Computed values

When a chlorine atom occupying an oxygen lattice site (Cl_O) in Mg1 O2 Zn1 (R-3m, no. 166) (biaxially strained by +2.4% in the (0001) plane ({111} in cubic notation), substituted fraction 1/14) is calculated with DFT-r2SCAN (remark: doubtful: it includes the strain energy of another functional's geometry), the substitution energy E_sub is 5.24 eV.

We ran PET-OMat-S (machine-learned potential) on a lanthanum atom occupying a thorium lattice site (La_Th) in zircon ThGeO4 (substituted fraction x = 1/6) and found that its substitution energy E_sub is 2.94 eV.

When a germanium atom occupying an arsenic lattice site (Ge_As) (next to 1 Al and 3 Ga) in Al1 As3 Ga2 (Cm, no. 8) (-1% (001) epitaxial strain, dopant fraction 1/15) is calculated with DFT-PBE (remark: doubtful: it includes the strain energy of another functional's geometry), the substitution energy E_sub is 1.32 eV.

When Cl substituting for S (4-fold site) in PbSbS2Br (C2/m) (1 in 12) is calculated with r2SCAN+rVV10, the substitution energy E_sub is -0.22 eV.

We ran DFT-PBE on a gallium atom occupying a germanium lattice site (Ga_Ge) in spinel GeFe2O4 (substituted fraction x = 1/4) and found that its substitution energy E_sub is -1.09 eV.

We ran DFT-PBE on O substituting for N in W2AlN (P63/mmc) (1 in 8) and found that its substitution energy E_sub is -0.54 eV.

When a carbon atom occupying a boron lattice site (C_B) in α-MoB2 (substituted fraction x = 1/16) is calculated with LAK, the substitution energy E_sub is 2.09 eV.

We ran MACE-MPA-0 (machine-learned potential) on a tungsten atom occupying a molybdenum lattice site (W_Mo) (3-fold site) in C3 Hf2 Mo2 (R3m, no. 160) (substituted fraction x = 1/8) and found that its substitution energy E_sub is 0.12 eV.

When a cadmium atom occupying a sodium lattice site (Cd_Na) in Cl3 K2 Na1 (P-3m1, no. 164) (substituted fraction x = 1/4) is calculated with revPBE (remark: doubtful: it includes the strain energy of another functional's geometry), the substitution energy E_sub is 3.12 eV.

When a manganese atom occupying a copper lattice site (Mn_Cu) in Cu3Au-type Cu3Pt (substituted fraction x = 1/24) is calculated with MACE-MPA-0 (machine-learned potential), the substitution energy E_sub is -0.35 eV.

When an arsenic atom occupying a tellurium lattice site (As_Te) in Cd1 S3 Te1 Zn3 (P3m1, no. 156) (substituted fraction x = 1/4) is calculated with DFT-PBEsol, the substitution energy E_sub is 0.62 eV.

When O substituting for N in Sr2NBr (R-3m) (1 in 7) is calculated with r2SCAN+rVV10 (remark: doubtful: it includes the strain energy of another functional's geometry), the substitution energy E_sub is -2.78 eV.

When a cobalt atom occupying a copper lattice site (Co_Cu) (12-fold site) in cuprostibite (Cu2Sb) (-1.5% (001) epitaxial strain, dopant fraction 1/16) is calculated with r2SCAN+rVV10 (remark: doubtful: it includes the strain energy of another functional's geometry), the substitution energy E_sub is 0.14 eV.

We ran PET-OMAD-S (machine-learned potential) on an antimony atom occupying a lead lattice site (Sb_Pb) (next to 6 Mg and 6 Pb) in Mg1 Pb2 (P-6m2, no. 187) (substituted fraction x = 1/16) and found that its substitution energy E_sub is -0.11 eV.

When a silver atom occupying a germanium lattice site (Ag_Ge) in rutile GeO2 (-2% (001) epitaxial strain, dopant fraction 1/8) is calculated with SevenNet-l3i5 (machine-learned potential), the substitution energy E_sub is 7.07 eV.

We ran DFT-r2SCAN on a silicon atom occupying a gallium lattice site (Si_Ga) in Al1 Ga2 In5 Sb8 (Amm2, no. 38) (substituted fraction x = 1/4) (remark: doubtful) and found that its substitution energy E_sub is 1.40 eV.

We ran DFT-PBEsol on an aluminum atom occupying a cadmium lattice site (Al_Cd) (next to 6 S) in Cd4 S3 Te1 (R-3m, no. 166) (substituted fraction x = 1/16) and found that its substitution energy E_sub is -0.62 eV.

We ran PBE+D3 on a bismuth atom occupying a lead lattice site (Bi_Pb) in Ge1 O4 Pb1 (Cmmm, no. 65) (substituted fraction x = 1/4) (remark: doubtful: it includes the strain energy of another functional's geometry) and found that its substitution energy E_sub is -0.22 eV.

We ran PBE+D3(BJ) on a copper atom occupying a cadmium lattice site (Cu_Cd) in Cd1 Mo1 O6 Te1 (P-42_1m, no. 113) (substituted fraction x = 1/4) and found that its substitution energy E_sub is 2.30 eV.

When an indium atom occupying a tin lattice site (In_Sn) (next to 6 Ag and 3 Sc) in Ag1 Sc1 Sn1 (P31m, no. 157) (substituted fraction x = 1/9) is calculated with r2SCAN+SOC (remark: doubtful: it includes the strain energy of another functional's geometry), the substitution energy E_sub is 0.22 eV.

We ran DFT-PBEsol on K-site Rb in rock-salt KCl (Fm$\bar{3}$m, No. 225) (substitution level 1/16) and found that its substitution energy E_sub is 0.05 eV.

When an indium atom occupying a germanium lattice site (In_Ge) in C4 Ge1 Si3 (P-43m, no. 215) (substituted fraction x = 1/4) is calculated with r2SCAN+rVV10 (remark: doubtful: it includes the strain energy of another functional's geometry), the substitution energy E_sub is 2.94 eV.

We ran PET-MAD-S 1.6 (machine-learned potential) on a scandium atom occupying a magnesium lattice site (Sc_Mg) in C14 Laves phase MgZn2 (substituted fraction x = 1/12) and found that its substitution energy E_sub is -1.00 eV.

We ran DFT (LDA) on a nitrogen atom occupying an oxygen lattice site (N_O) (site 2 of 2) in Mg1 O1 Se1 (R3, no. 146) (substituted fraction x = 1/8) (remark: doubtful) and found that its substitution energy E_sub is 3.67 eV.

When an aluminum atom occupying a silicon lattice site (Al_Si) in Cr1 Si1 Te3 (R-3, no. 148) (substituted fraction x = 1/6) is calculated with rev-vdW-DF2, the substitution energy E_sub is -0.10 eV.

When a silicon atom occupying a boron lattice site (Si_B) in Al3 As4 B1 (Amm2, no. 38) (substituted fraction x = 1/4) is calculated with DFT-PBE (remark: doubtful: it includes the strain energy of another functional's geometry), the substitution energy E_sub is -0.79 eV.

We ran DFT-r2SCAN on a bismuth atom occupying a tantalum lattice site (Bi_Ta) in Mo1 N4 Ta1 W2 (P-3m1, no. 164) (substituted fraction x = 1/4) and found that its substitution energy E_sub is 6.45 eV.

We ran DFT-PBE on a rhenium atom occupying a niobium lattice site (Re_Nb) in C11b NbSi2 (substituted fraction x = 1/9) (remark: doubtful: it includes the strain energy of another functional's geometry) and found that its substitution energy E_sub is -0.05 eV.

When an arsenic atom occupying an antimony lattice site (As_Sb) in B1 YSb (substituted fraction x = 1/16) is calculated with DFT-PBE (remark: doubtful: it includes the strain energy of another functional's geometry), the substitution energy E_sub is -0.59 eV.

We ran rVV10 on a copper atom occupying a gold lattice site (Cu_Au) (next to 6 Ga and 3 Zn) in Au1 Ga1 Zn1 (P31m, no. 157) (substituted fraction x = 1/9) (remark: doubtful: it includes the strain energy of another functional's geometry) and found that its substitution energy E_sub is 0.22 eV.

When a phosphorus atom occupying a silicon lattice site (P_Si) in Ge1 Si1 Sn1 (P-3m1, no. 164) (substituted fraction x = 1/8) is calculated with DFT-PBE (remark: doubtful: it includes the strain energy of another functional's geometry), the substitution energy E_sub is 0.33 eV.

When a mercury atom occupying a gallium lattice site (Hg_Ga) in Ga1 In3 S1 Se3 (P3m1, no. 156) (substituted fraction x = 1/4) is calculated with DFT (LDA) (remark: doubtful: it includes the strain energy of another functional's geometry), the substitution energy E_sub is 1.06 eV.